formula, symmetry, case, method, remark, result
isolated Al2O3(100) slab of 6 cation layers built from the θ phase (C2/m), -, "indexed on a 11.8 × 2.9 × 5.6 Å cell, 2×1 cell, with 1 × (O added as a peroxide) on each face per 33 Å² cell", one-shot HSE06 on r2SCAN+rVV10 orbitals and geometries, not checked against measurements, "γ_surf (mean of both faces, relative to the crystal and free O2 at 0 K) 1.29 J m⁻²; excess energy over the bulk corundum-type α phase (space group R-3c) and isolated O2 at 0 K 263.9 meV per cation; energy of the crystal that it was cut from relative to the bulk α (corundum, R-3c) phase 45.1 meV per cation; chemisorption energy per O from O2 as a peroxo species on the bare film (negative when favoured) 1.251 eV; Δ(E_vac − E_VBM) relative to the bare film (bulk VBM, mean of the two faces) 0.34 eV"
[Zn(H2O)6]²⁺ + C2H2N3⁻ = [Zn(C2H2N3)(H2O)5]⁺ + H2O (aqueous), -, "ligand, in any protonation state: 1,2,3-triazole", ωB97M-V/SMD//B3LYP-D4 with 12 explicit outer waters plus a DLPNO-CCSD(T) correction found without them, the same calculation in ωB97M-V/SMD missed its lab check; the method's mean absolute error on like measurements is 2.3 log units, log10 of the complex formation constant at 25 °C 4.7
Al_In defect near the interface between amorphous HfO2 and the amorphous In2O3 beneath it, -, at a depth of 3.0 Å in amorphous In2O3 from interface 1, HISS, one site in one model; a metastable level in HSE06; the same calculation in HSE06 missed its lab check, thermodynamic transition level ε(+1/0) relative to the valence band maximum of amorphous In2O3 1.37 eV
N on O's site in amorphous In-Ga-Zn oxide (In:Ga:Zn = 3:2:1), -, mean over sites, HISS, "a learned potential made the glass; not checked against measurements, and a related check on crystals missed", E_c − ε(−/+) 1.31 eV; ε(−/+) − E_v 2.05 eV
Ir, Fm-3m, "in uniaxial strain normal to (110), lateral lattice held", DFT (r2SCAN), -, small-strain longitudinal modulus 721 GPa
wurtzite AlN containing 8.33 at.% ytterbium relative to total cations, -, "zero external stress, random alloy modelled by one Al44Yb4N48 SQS", hybrid DFT (HSE06), not checked against measurements, a 3.162 Å; lattice constant c 5.008 Å
H-terminated Si0.5Ge0.5(100)-(2×1) (one H per dimer atom), -, "surface Si atom (bonded to H and Si, and to 2 O of the adsorbate; 0.4 Å above the adsorbate-free surface's top heavy atom) beside reacted O3 (split into O (on Si) and O2 (on Ge and Si)), 0.82 nm⁻² coverage", PBEsol ΔSCF on r2SCAN+rVV10 geometries, one random arrangement of the alloy; other products may be lower, "Si 2p3/2 BE (vs. E_vac of the adsorbate-free surface, one-point calibration to experiment) 105.68 eV; silicon 2p3/2 core-electron binding energy shift (ΔCEBE) from the same level in the substrate 1.60 eV"
gaseous VOF2⁺, -, cation of: difluorooxovanadium, ωB97M-V//ωB97X-D3(BJ), -, lowest-energy spin multiplicity 1
gas-phase dissociation SnCl4(SMe2) → SnCl4 + Me2S, -, -, B2GP-PLYP-D3(BJ)//ωB97X-D3(BJ), not checked against measurements, 0 K bond dissociation energy 0.56 eV
interstitial Mg in amorphous BN with sp²-hybridized bonding, -, E_F halfway between the valence and conduction band edges, DFT (r2SCAN), not checked against measurements; the glass is a bond-switching model; no lower charge was tried, ground-state charge state 0.00 e
Hf(NEt2)4 adsorbed on β-Si3N4(0001) with 6.0 NH2 and 6.0 NH per nm², -, "intact molecule, surface coverage 0.67 nm^-2", HSE06-D3//r2SCAN+rVV10, not checked against measurements, E_ads (negative for stable adsorption) -1.07 eV
monoclinic ordered Ga0.125Al0.875N, "Cm, no. 8", "Cl interstitial (Cl(i)), ordered alloy, at the chemical-potential limit that minimizes the defect formation energy, μ_Cl = -1.69 eV referenced to the element", r2SCAN with HSE06 band edges, a lower state may be missing; not checked against measurements, "formation energy (charge +1, Fermi level at VBM) 5.83 eV; formation energy (charge -1, Fermi level at VBM) 12.41 eV; ΔH_f (E_F = E_VBM + E_g/2) 8.44 eV"
hydrogen interstitial (H_i) in amorphous In-Ga oxide with In:Ga = 2:1, -, sample-averaged, DFT (r2SCAN), "a learned potential made the glass; not checked against measurements; the RPA puts such levels lower in energy; some of its traps are shallow in r2SCAN, and may ionise in a larger cell", "(+1/-1) charge transition level below the conduction band minimum, between the most stable site of each charge state -0.98 eV"
amorphous In-Ga-Zn oxide (In:Ga:Zn = 1:2:1), -, "In atom (bonded to 5 O; 3.73 Å from the defect) at an O vacancy holding two H (charge 0; as two H on metals; the missing O was bonded to 1 Ga and 3 Zn; nearest metals Zn at 1.7 Å, Zn at 1.9 Å, Zn at 1.9 Å, Ga at 2.4 Å and In at 3.5 Å)", HSE06 on r2SCAN geometries, "such values missed their lab check, which had only other elements; a learned potential made the glass; includes a lasting rearrangement of the glass", ¹¹⁵In quadrupolar coupling constant C_Q 124 MHz
"vacancy-compensated Lu-doped Pca2₁ ZrO2, Lu on 18.8% of cation sites and vacancies on 4.69% of O sites", -, "at zero stress, single quasirandom Zr26Lu6O61 supercell without domain walls, tensor axes: 1 long axis, 3 along P (P = 0 in fluorite)", r2SCAN+rVV10, not checked against measurements; the polar phase is strongly distorted, elastic tensor component C11 325 GPa; elastic tensor component C22 395 GPa; elastic tensor component C33 374 GPa; elastic tensor component C23 130 GPa; elastic tensor component C13 93 GPa; elastic tensor component C12 132 GPa
AlH3Br(ads) on Al3Ta(110) with Al termination, -, -, rev-vdW-DF2, this method missed its lab check, "formation energy relative to Al(s), HBr(g) and H2(g) -2.42 eV"
baddeleyite-type hafnium dioxide, -, Sr incorporated on the Hf sublattice (Sr(Hf)), r2SCAN with HSE06 band edges + a polaron self-interaction correction, such peaks were too low in GaN, emission peak energy for radiative electron capture in charge state -1 2.97 eV
interstitial C at the asymmetric 35.4° grain boundary (1 -4 1)/(-11 -4 5) (Σ27) in bcc Mo, -, "site ranked 57 of 67 from the most stable by a learned potential, 0.79 solute atoms per nm²", DFT (r2SCAN), not checked against measurements, solute energy relative to that at its most favourable site in bulk Mo (negative values indicate a segregation tendency) -0.34 eV
antipolar orthorhombic (Pbca) HfO2 with Sr on 6.25% of the cation sites and compensating vacancies on 3.12% of the O sites, -, "stress-free, one quasi-random Hf30Sr2O62 cell", DFT (r2SCAN), not checked against measurements, calculated band gap (counting any defect levels) 4.65 eV
θ-tantalum mononitride, -, P incorporated on the Ta sublattice (P(Ta)), DFT (PBEsol), not checked against measurements, "trace of the relaxation volume tensor -0.4 Å^3; on-site magnetic moment of the solute 0.0 Bohr magnetons; defect-induced magnetic moment change ΔM 0.0 Bohr magnetons; formation energy sensitivity to equibiaxial tensile strain in the (001) plane, ∂E_form/∂ε 38 meV/%; strain derivative of the defect formation energy for uniaxial stress along [100] (tensile strain positive), minimum over defect orientations -1 meV/%; maximum ∂E_form/∂ε over orientations, uniaxial tension along [100] with lateral relaxation 20 meV/%"
gaseous GeHCl2, -, name: dichlorogermyl radical, ωB97X-D3(BJ), -, Hirshfeld charge q(Ge) 0.33 e; Hirshfeld charge q(H) -0.03 e; Hirshfeld charge on each Cl atom -0.15 e; Hirshfeld spin on Ge 0.66; Hirshfeld spin on H 0.11; per-atom Cl Hirshfeld spin population 0.11
amorphous AlF3, -, "reaction AlI3* → Al vacancy + AlI3(g) at a top Al atom (originally bonded to 5 F), lateral cell area of 1.39 nm²", rev-vdW-DF2//r2SCAN+rVV10, not checked against measurements; a state may be metastable; one site of one small amorphous model, energy cost of releasing the etch product from the surface into the gas phase 2.18 eV
α-cristobalite SiO2(101) with 4.9 Q³ silanols/nm², -, "Zr atom (in C7H12NZr; bonded to H, N and 5 C, and to O of the surface) of the adsorbed product of the step O-Zr(C5H5)(NMe2)2* → O-ZrH(C5H5)(NMe2)* + MeN=CH2 (earlier: ZrCp(NMe2)3 binds at O-H and loses NMe2 as HNMe2), 0.61 nm⁻² coverage", PBEsol ΔSCF on r2SCAN+rVV10 geometries, not checked against measurements; the product may have lower forms; less sure for a transition metal in a compound, core-level Zr 3d5/2 binding-energy shift (relative to Zr bonded to 3 N and 5 C in gaseous ZrCp(NMe2)3) 1.16 eV
peroxide defect formed by hole self-trapping (charge state +2) in a-In2O3, -, "within a few Å of a VBM O site, initial bonds: O–In 2.06 Å, O–In 2.10 Å, O–In 2.12 Å", DD-PBE0, "a learned potential made the glass; not checked against measurements, and a related check on crystals missed; one site in one model; includes a lasting rearrangement of the glass", E_c − ε(0/2+) 1.30 eV; ε(0/2+) − E_v 1.20 eV